With HSE, we obtain for V_O with 2 added H near the a-Al$_{2}$O$_{3}$/a-In$_{3}$GaZn$_{2}$O$_{8}$ interface (5.2 Å into the amorphous Al2O3 from interface 1) (remark: one site in one model; a nearby site is lower; a lower state of another sort isn't counted; a lower structure may be missing; the passivant doesn't stay bonded at the defect; not checked against measurements) an energy gained by binding 2 separate interstitial H atoms from 5.8 Å into a-Al$_{2}$O$_{3}$ (positive if bound), E$_{F}$ at the top of the a-In$_{3}$GaZn$_{2}$O$_{8}$ valence band of -1.04 eV and an interstitial-H binding energy (positive if bound) relative to 2 separate H_i 5.8 Å into amorphous Al$_{2}$O$_{3}$, Fermi energy at the a-In$_{3}$GaZn$_{2}$O$_{8}$ gap center of -1.04 eV.